{"compound": "Ti in place of Hf at the 180° domain wall on (100) in polar orthorhombic (Pca21) HfO2", "system": "with the tetragonal pattern kept and the polar layers in register, charge 0, defect at (0, 0, 0) of the non-polar parent's cell, one defect per 51 Å² of wall", "method": "r²SCAN+rVV10", "remark": "not checked against measurements", "unsigned energy difference of the defect between the two domains [eV]": 0.001}
{"compound": "a single C adatom on bare TiC(100)", "method": "transition-state theory on rev-vdW-DF2 with r²SCAN+rVV10's prefactor", "remark": "the same calculation in r2SCAN+rVV10 missed its lab check on barriers", "hop frequency per pathway in the easiest direction at 25 °C [s⁻¹]": 3.8e-07, "hop frequency per pathway in the easiest direction at 100 °C [s⁻¹]": 0.0035, "hop frequency per pathway in the easiest direction at 250 °C [s⁻¹]": 130, "hop frequency per pathway in the easiest direction at 400 °C [s⁻¹]": 45000}
{"compound": "the gas-phase dissociative electron attachment e⁻ + SnH3(OH) → SnH2(OH) + H⁻", "method": "r²SCAN-D4//ωB97X-D3(BJ)", "remark": "not checked against measurements", "thermochemical onset at 0 K [eV]": 2.32}
{"compound": "tetragonal P42/nmc phase of HfO2 with Y (3.12% of cation sites) and Gd (3.12% of cation sites), charge-balanced by vacancies on 1.56% of the O sublattice", "system": "cell and ions relaxed to zero stress, single Hf30YGdO63 SQS cell", "method": "HSE", "remark": "the same calculation in r2SCAN+rVV10 missed its lab check; the tetragonal cell is distorted, and is tetragonal only on average; functionals disagree widely", "tr(ε^S)/3 (static, relative)": 38.2, "lowest principal static dielectric constant at constant strain": 20.8, "middle principal static relative permittivity at fixed strain": 39.5, "largest principal low-frequency dielectric constant, clamped (fixed strain)": 54.4}
{"compound": "Cl-passivated Ge(110)", "system": "neutral C atom on Ge's site, 1.36 nm² surface cell", "method": "r²SCAN+rVV10", "remark": "includes the strain of a crowded layer", "avg. C-host bond length (top atomic layer) [Å]": 2.04, "⟨d(C–host)⟩ for C in atomic layer 2 [Å]": 2.06, "avg. C-host bond length (C in atomic layer 3) [Å]": 2.08, "mean length of the C atom's bonds to the host (in the fourth atomic layer) [Å]": 2.09, "mean bond length ⟨d(C–host)⟩ for C at a site in the 6th atomic layer [Å]": 2.10}
{"compound": "TiN(111), with a full layer of NH in the places of the next N versus amorphous SiO2 with 4.1 OH per nm²", "system": "initial uptake of HfCl4 after the inhibitor (dimethylamino)trimethylsilane (100 Pa; a layer with a one-molecule gap in each cell wherever it stays), precursor at 10 Pa", "method": "transition-state theory on r²SCAN+rVV10 (no better than guessing on published processes)", "remark": "this method missed its lab check on sticking probabilities; first steps on ideal surfaces, not a film's selectivity; one patch of a glass that a learned potential made; the slab has a lower form; this approach missed its lab check on selectivity; uptake on SiO2 may be too high", "log10 of the uptake rate on NH-covered TiN over that on SiO2 (150 °C)": 1.5, "log10 of the uptake rate on NH-covered TiN over that on SiO2 (250 °C)": 2}
{"compound": "[Ga(CHN4)(H2O)5]²⁺(aq)", "system": "octahedral, singlet, ligand bound by 1 ring N; ligand, in any protonation state: tetrazolate", "method": "ωB97M-V/SMD//B3LYP-D4 with no outer waters", "intrinsic atomic orbital (IAO) charge of the Ga atom [e]": 1.38, "intrinsic atomic orbital charge on the tetrazolate ligand [e]": -0.58, "average IAO charge per water ligand [e]": 0.24, "maximum hydrogen IAO charge [e]": 0.457}
{"compound": "a-Al2O3 with OH coverage of 7.2 nm⁻²", "system": "Mg atom (bonded to 2 C, and to 4 O of the surface) of intact adsorbed MgCp2, surface coverage 0.90 nm⁻²", "method": "r²SCAN ΔSCF on r²SCAN+rVV10 geometries", "remark": "its lab check passed, but had no case like this; one small patch, and a learned potential made the glass; the surface is metastable, as it has a lower form; partly dissociated, with a bond stretched by over 18%; its calibration, in a metal, may not carry over; a bond of the surface opens", "BE(Mg 2p3/2) relative to E_vac of the surface prior to adsorption (single-line experimental calibration) [eV]": 55.49}
{"compound": "amorphous InGaZnO4 with a low mass density of 5.53 g cm⁻³", "system": "O atom (neighbours Ga at 1.83 Å (which has 4 O), Ga at 1.87 Å (3 O), Zn at 1.90 Å (4 O); 3.48 Å from the defect) at an O vacancy (charge 0; the missing O was bonded to 3 In and 1 Ga; nearest metals In at 1.5 Å, Ga at 1.8 Å, In at 2.6 Å, In at 2.7 Å and Ga at 3.2 Å)", "method": "LAK on r²SCAN geometries", "remark": "such values missed their lab check; a learned potential made the glass; includes a lasting rearrangement of the glass", "¹⁷O NMR quadrupolar coupling parameter C_Q [MHz]": 5.16, "quadrupolar asymmetry parameter ηQ": 0.58}
{"compound": "AlCl adsorbed on Co(0001)", "method": "r²SCAN+rVV10//rev-vdW-DF2", "remark": "the same calculation in rev-vdW-DF2 missed its lab check", "chemisorption or physisorption energy (negative if bound) [eV]": -3.07, "formation energy referenced to solid Al and gas-phase HCl and H2 [eV]": -2.30}
{"compound": "amorphous Ta2O5 with 4.7×10¹⁴ OH/cm²", "system": "reaction O-H* + Hf(NMe2)4 → O-Hf(NMe2)3* + HNMe2 (Hf(NMe2)4 = tetrakis(dimethylamido)hafnium) at a full inhibitor layer of butanethiol (bound by BuSH + OH* → C4H9S* + H2O; 3.1 per nm²), less one molecule per cell,, 1.27 nm² supercell", "method": "optB88-vdW//r²SCAN+rVV10", "remark": "not checked against measurements; one patch of a glass that a learned potential made; other bonds change too; the slab has a lower form", "reaction energy from the separated reactants to the adsorbed products [eV]": -3.70, "ΔE_rxn (separated reactants → separated products) [eV]": -1.76}
{"compound": "elementary step CH3NH2(ad) → CH3(ad) + NH2(ad) on ε-TaN(10-11) terminated by N atoms", "method": "harmonic transition-state theory on rev-vdW-DF2", "remark": "this method missed its lab check on barriers", "log10 kf(200 °C) in s⁻¹": -3.3, "log10 kf(300 °C) in s⁻¹": -0.5, "log10 kf(400 °C) in s⁻¹": 1.5, "300 °C reverse rate constant per site at unit coverages, log10(k/s⁻¹)": -13.9, "log10 of the probability of reaction per surface impingement from the gas at 300 °C": -1.3}
{"compound": "NiAl", "space_group": "Pm-3m", "system": "under uniaxial compression along [100], all other stress components relaxed", "method": "GGA-PBEsol", "compressive true stress σ_true at 0.8% compressive strain [GPa]": 0.92, "compressive true stress σ_true at 2% compressive strain [GPa]": 2.44, "compressive true stress σ_true at 4% compressive strain [GPa]": 5.53, "compressive true stress σ_true at 6% compressive strain [GPa]": 9.33, "compressive true stress σ_true at 8% compressive strain [GPa]": 14.0, "compressive true stress σ_true at 10% compressive strain [GPa]": 19.6}
{"compound": "the gas-phase reaction SiMe3(O2CH) → SiHMe3 + CO2", "method": "transition-state theory on r²SCAN-D4//PBE0-D3(BJ)", "remark": "not checked against measurements", "log10 of the high-pressure-limit rate constant in s⁻¹ at 200 °C": -10.7, "log10 of the high-pressure-limit rate constant in s⁻¹ at 300 °C": -6.5, "log10 of the high-pressure-limit rate constant in s⁻¹ at 400 °C": -3.6}
{"compound": "the gas-phase reaction Al(hfac)(CH3)2 → Al(CH3)2 + hfac", "system": "hfac: hexafluoroacetylacetonate", "method": "a collision-limit estimate on ωB97M-V//PBE0-D3(BJ) with Lindemann falloff", "remark": "not checked against measurements", "log10(k_max / s⁻¹) at 300 °C in 100 Pa N2, with k_max an upper bound on the rate constant": -32.6}
{"compound": "adsorbate-free CoSi2(111) cut to expose an intact Si-Co-Si sandwich layer", "system": "reacted SiH2I2 (split into SiH2 (on Co and Si) and 2 × I (on Co and Si)), surface coverage 0.91 nm⁻²", "method": "r²SCAN on r²SCAN+rVV10 geometries", "remark": "other products may be lower", "work function Φ of the adsorbate/substrate system [eV]": 4.78}
{"compound": "SiHI2 on Si-terminated tetragonal MoSi2(112)", "method": "rev-vdW-DF2", "remark": "some starts fell apart, so it may be short-lived", "d_min(Si_ads-Si_surf) [Å]": 2.35, "I–Si bond length in the adsorbate [Å]": 2.48, "Si–H bond length in the adsorbate [Å]": 1.50}
{"compound": "zero-bias junction of FE Hf0.5Zr0.5O2(001) (Pca2_1) with Ti-terminated TiN(111) on both sides", "system": "8 cation layers thick, ordered alloy, rock-salt TiN strained to match the film, abrupt interfaces, single domain, polarization referenced to cubic fluorite, 1/2 extra O per outermost cation at the top interface, polarization pointing toward that interface", "method": "TASK on r²SCAN+rVV10 geometries", "remark": "not checked against measurements", "out-of-plane electric field in the film (negative when opposite to the polarization) [MV/cm]": -3.5}
{"compound": "5-layer stack of WSe2 in AbA BcB CbC BcB AbA stacking", "system": "registry given bottom first, anions in caps", "method": "r²SCAN+rVV10", "perpendicular separation of neighbouring atomic planes across the gap between layers 1 and 2 from the bottom [Å]": 3.280, "perpendicular separation of neighbouring atomic planes across the gap between layers 2 and 3 from the bottom [Å]": 3.260, "perpendicular separation of neighbouring atomic planes across the gap between layers 3 and 4 from the bottom [Å]": 3.260, "perpendicular separation of neighbouring atomic planes across the gap between layers 4 and 5 from the bottom [Å]": 3.280}
{"compound": "the gas-phase ion-pair formation e⁻ + MoO2Cl2(SMe2) → MoOCl2(SMe2)⁺ + O⁻ + e⁻", "method": "B2GP-PLYP-D3(BJ)//ωB97X-D3(BJ)", "remark": "not checked against measurements", "thermochemical onset at 0 K [eV]": 11.55}
{"compound": "amorphous SiO2 with 4.1×10¹⁴ OH/cm²", "system": "tricarbonyl(1,3-cyclohexadiene)ruthenium adsorbed on a full inhibitor layer of butylphosphonic acid (bound by BuPO3H2 + OH* → PC4H10O3* + H2O; 3.4 per nm²), 1.45 nm² supercell", "method": "HSE06-D3(BJ)//r²SCAN+rVV10", "remark": "not checked against measurements; one patch of a glass that a learned potential made; the slab has a lower form", "molecular ΔE_ads (negative for binding) [eV]": -0.76}
{"compound": "F on O's site in amorphous Ga2O3", "system": "at an O site originally bonded to Ga at 1.83 Å, Ga at 1.91 Å, Ga at 1.92 Å, Fermi level at the conduction band minimum, against ½F2 and ½O2", "method": "HISS", "remark": "a learned potential made the glass; not checked against measurements; one site in one model; the ion has left its site, so it's more like an interstitial near a neutral vacancy", "energy of formation for charge state -1 [eV]": 0.09}
{"compound": "alpha-Si3N4", "space_group": "P31c", "system": "tantalum in an interstitial position (Ta_i)", "method": "G0W0@r²SCAN + r²SCAN relaxation energies", "remark": "a lower state may be missing; spin-orbit coupling matters here, and is left out; less sure for a partly filled d or f shell; the carriers may be the host's own; a charge may not be stable; the host's gap may be too narrow; not converged with the cell's size; not checked against measurements", "(2-/3-) CTL above the VBM [eV]": 5.97}
{"compound": "gaseous Si(iBu)Cl3", "system": "name: trichloro(isobutyl)silane", "method": "B2GP-PLYP-D3(BJ)//ωB97X-D3(BJ)", "remark": "not checked against measurements", "vertical ionization potential [eV]": 10.76, "adiabatic ionization energy [eV]": 9.90, "vertical electron detachment energy of the anion [eV]": 2.47}